Simulation summary

Q: What does PBEsol give for the (001) surface of Y3Fe4Ga4 (I-43m) (10.9 Å film) (remark: doubtful)?
A: The mean nearest-neighbor separation is 2.487 Å, the slab thickness between the outermost nuclei is 9.993 Å and the shortest interatomic distance is 2.194 Å.

Q: What does PBEsol give for a thin (100)-oriented layer of Ag₂Au₈Sc (about 14 Å thick (on the ordered crystal's own axes), with Zn for the outermost Ag)?
A: The mean nearest-neighbor separation is 2.744 Å, the thickness excluding van der Waals radii is 12.71 Å and the nearest-neighbour distance from a substitution site to the rest of the slab is 2.568 Å.

Task: estimate the r2SCAN result for the (10-10) surface of KRhTe2 (P-3m1) (10.6 Å film).
Answer: mean nearest-neighbor separation 2.827 Å, slab thickness between the outermost nuclei 9.059 Å and shortest interatomic distance 2.555 Å

Task: estimate the r2SCAN result for the (11-20) surface of Ti4CuAl3 (R3m) (5.7 Å film) (remark: doubtful: the cells may differ in a second way, such as a distortion that only some of them made, so their differences needn't come from the stated change).
Answer: mean nearest-neighbor separation 2.615 Å, slab thickness between the outermost nuclei 4.220 Å and shortest interatomic distance 2.445 Å

Q: What does PBEsol give for a (100)-oriented surface of WHfS₄ (#4) (5.6 Å film)?
A: The mean nearest-neighbor separation is 2.438 Å, the slab thickness between the outermost nuclei is 3.447 Å and the shortest interatomic distance is 2.422 Å.

Q: What does r2SCAN give for the (110) surface of TaCu2Al (P4/mmm) (6.1 Å film)?
A: The mean nearest-neighbor separation is 2.536 Å, the slab thickness between the outermost nuclei is 4.388 Å and the shortest interatomic distance is 2.476 Å.

Task: estimate the r2SCAN result for a (112̄0)-oriented surface of BiRu₂O₆ (#162) (7.8 Å film).
Answer: mean nearest-neighbor separation 1.932 Å, slab thickness between the outermost nuclei 6.973 Å and shortest interatomic distance 1.768 Å

Task: estimate the r2SCAN result for a (001)-oriented surface of GaAg₆Au₅ (#71) (11.9 Å film).
Answer: mean nearest-neighbor separation 2.820 Å, slab thickness between the outermost nuclei 10.21 Å and shortest interatomic distance 2.676 Å

Task: estimate the r²SCAN+D3(BJ) result for a two-dimensional (2D) nanosheet of SnTi₂NbS₈ (#5) (3 layers).
Answer: mean nearest-neighbor separation 2.409 Å, thickness excluding van der Waals radii 14.38 Å and mean spacing of neighbouring layers 5.755 Å

Q: What does PBEsol give for a (100)-oriented surface of Pd₂Co (#12) (9.7 Å film)?
A: The mean nearest-neighbor separation is 2.485 Å, the slab thickness between the outermost nuclei is 8.952 Å and the shortest interatomic distance is 2.404 Å.

Task: estimate the r2SCAN result for a (110)-oriented surface of ordered TiIn₀.₈Ga₀.₂ (#123) (8.3 Å film).
Answer: mean nearest-neighbor separation 2.853 Å, slab thickness between the outermost nuclei 6.658 Å and shortest interatomic distance 2.672 Å

Task: estimate the PBEsol result for the (100) surface of MnNiCu2 (I4/mmm) (5.3 Å film).
Answer: mean nearest-neighbor separation 2.459 Å, slab thickness between the outermost nuclei 3.548 Å and shortest interatomic distance 2.426 Å

Q: What does r2SCAN give for a (101)-oriented surface of NiCo₂ (#141) (10.3 Å film)?
A: The mean nearest-neighbor separation is 2.416 Å, the slab thickness between the outermost nuclei is 9.927 Å and the shortest interatomic distance is 2.376 Å.

Task: estimate the PBEsol result for a (110)-oriented surface of Pt₅Cr (#123) (3.8 Å film).
Answer: mean nearest-neighbor separation 2.550 Å, slab thickness between the outermost nuclei 1.891 Å and shortest interatomic distance 2.328 Å

Task: estimate the r2SCAN result for a (100)-oriented surface of AlIr₂TaSr (#119) (4.2 Å film).
Answer: mean nearest-neighbor separation 2.561 Å, slab thickness between the outermost nuclei 2.670 Å and shortest interatomic distance 2.407 Å

Task: estimate the HSE06 result for a (110)-oriented surface of PbSrSe₂ (#123) (12.3 Å film).
Answer: mean nearest-neighbor separation 2.980 Å, slab thickness between the outermost nuclei 9.369 Å and shortest interatomic distance 2.866 Å

Q: What does r2SCAN give for a (101̄1)-oriented surface of Os₂SrO₆ (#162) (6.8 Å film)?
A: The mean nearest-neighbor separation is 1.917 Å, the slab thickness between the outermost nuclei is 5.441 Å and the shortest interatomic distance is 1.769 Å.

Task: estimate the PBEsol result for a (100)-oriented surface of Fe₄NbB₂ (#65) (5.0 Å film).
Answer: mean nearest-neighbor separation 2.039 Å, slab thickness between the outermost nuclei 3.591 Å and shortest interatomic distance 1.719 Å

Task: estimate the PBEsol result for a (101̄1)-oriented surface of Zn₂Ir₃ (#166) (7.1 Å film).
Answer: mean nearest-neighbor separation 2.547 Å, slab thickness between the outermost nuclei 6.300 Å and shortest interatomic distance 2.530 Å

Q: What does r2SCAN give for a (100)-oriented surface of PdPt₂Ta (#59) (13.6 Å film)?
A: The mean nearest-neighbor separation is 2.701 Å, the slab thickness between the outermost nuclei is 11.60 Å and the shortest interatomic distance is 2.629 Å.

Q: What does r2SCAN give for a (101̄0)-oriented surface of ordered K₂.₅Li₀.₅Sb (#166) (8.6 Å film)?
A: The mean nearest-neighbor separation is 3.159 Å, the slab thickness between the outermost nuclei is 11.52 Å and the shortest interatomic distance is 2.628 Å.

Q: What does PBEsol give for a thin (101̄1)-oriented layer of SnV (about 8 Å thick, with Ge for the outermost Sn)?
A: The mean nearest-neighbor separation is 2.535 Å, the thickness excluding van der Waals radii is 6.538 Å and the nearest-neighbour distance from a substitution site to the rest of the slab is 2.457 Å.

Task: estimate the PBEsol result for a (010) film of CsRbTlBi (about 9 Å thick (on the ordered crystal's own axes), with Na for the outermost Rb).
Answer: mean nearest-neighbor separation 3.290 Å, thickness excluding van der Waals radii 8.520 Å and nearest-neighbour distance from a substitution site to the rest of the slab 3.034 Å

Task: estimate the PBEsol result for a (10-10) film of AuCu5 (about 12 Å thick ({11-20} on the underlying hexagonal axes), with Ag for the outermost Cu).
Answer: mean nearest-neighbor separation 2.581 Å, thickness excluding van der Waals radii 11.11 Å and nearest-neighbour distance from a substitution site to the rest of the slab 2.698 Å

Q: What does PBEsol give for the (110) surface of UCo (I213) (4.4 Å film)?
A: The mean nearest-neighbor separation is 2.534 Å, the slab thickness between the outermost nuclei is 2.526 Å and the shortest interatomic distance is 2.519 Å.

Q: What does r2SCAN give for the (11-20) surface of Al2B2P3Sb (R3m) (5.5 Å film)?
A: The mean nearest-neighbor separation is 2.111 Å, the slab thickness between the outermost nuclei is 4.348 Å and the shortest interatomic distance is 1.886 Å.

Q: What does r2SCAN give for a (110)-oriented surface of Au₃TiMg₂ (#123) (4.5 Å film)?
A: The mean nearest-neighbor separation is 2.737 Å, the slab thickness between the outermost nuclei is 2.646 Å and the shortest interatomic distance is 2.695 Å.

Task: estimate the r2SCAN result for a (010)-oriented surface of MoTi₄ (#11) (6.5 Å film).
Answer: mean nearest-neighbor separation 2.604 Å, slab thickness between the outermost nuclei 4.480 Å and shortest interatomic distance 2.518 Å

Q: What does r2SCAN give for a (001)-oriented surface of Sn₃Mg₄ (#71) (11.3 Å film)?
A: The mean nearest-neighbor separation is 3.098 Å, the slab thickness between the outermost nuclei is 9.536 Å and the shortest interatomic distance is 3.057 Å.

Task: estimate the r2SCAN result for a (010)-oriented surface of tungsten diarsenide (WAs₂) (#12) (9.9 Å film).
Answer: mean nearest-neighbor separation 2.541 Å, slab thickness between the outermost nuclei 8.631 Å and shortest interatomic distance 2.436 Å

Task: estimate the HSE06 result for the (111) surface of Rb2PoBr6 (Fm-3m) (18.7 Å film).
Answer: mean nearest-neighbor separation 2.987 Å, slab thickness between the outermost nuclei 15.99 Å and shortest interatomic distance 2.740 Å

Q: What does PBEsol give for a (0001)-oriented surface of Au₆GeBi₂ (#164) (11.6 Å film)?
A: The mean nearest-neighbor separation is 2.692 Å, the slab thickness between the outermost nuclei is 9.835 Å and the shortest interatomic distance is 2.569 Å.